| Crystal | Case | Functional | Remark | Result |
|---|---|---|---|---|
| B2 AlRu | Ag_{Al} center | RPBE | not checked against measurements | isotropic elastic dipole (positive for lattice expansion) 5.8 eV |
| Si | W_{Si} center, lowest-energy structure taken separately for each charge | DFT (r2SCAN) | - | triply degenerate eigenvalue of the elastic dipole tensor (q = 0, > 0 for dilatation of the crystal) 3.7 eV |